DFT results

According to optB86b-vdW, a neutral Nb-site vacancy in C1 N1 Nb1 Ti1 [R3m, No. 160] (28-atom simulation cell, with respect to the elemental phases) (remark: doubtful: it includes the strain energy of another functional's geometry) has a formation energy E_f of 3.61 eV.
At the AM05 level, a neutral Ta-site vacancy in C1 N1 Ta1 Ti1 [P4/mmm, No. 123] (32-atom simulation cell, with respect to the elemental phases) (remark: doubtful: it includes the strain energy of another functional's geometry) shows a formation energy E_f of 3.29 eV.
At the PET-OMat-S (machine-learned potential) level, a neutral P-site vacancy (site 2 of 3) in In3 P2 Sb1 [P2, No. 3] (24-atom simulation cell, with respect to the elemental phases) shows a formation energy E_f of 1.76 eV.
According to PBEsol, a neutral N-site vacancy in Al1 N1 (48-atom supercell, N-rich conditions) (remark: doubtful) has a formation energy E_f of 6.18 eV.
At the PBEsol level, a neutral Sn-site vacancy in Ge2 Si1 Sn1 [R3m, No. 160] (28-atom simulation cell, with respect to the elemental phases) shows a formation energy E_f of 1.80 eV.
At the r2SCAN level, a neutral S-on-Se antisite defect in Cd1 Hg1 S1 Se1 [R3m, No. 160] (28-atom simulation cell, with respect to the elemental phases) shows a formation energy E_f of -0.06 eV.
According to PBEsol, a neutral Zr-site vacancy in rocksalt ZrN (54-atom supercell, N-rich conditions) has a formation energy E_f of -0.39 eV.
According to r2SCAN+D3(BJ), a neutral In-site vacancy in 3R-AgInO2 (28-atom simulation cell, with respect to the elemental phases) (remark: doubtful: it includes the strain energy of another functional's geometry) has a formation energy E_f of 8.37 eV.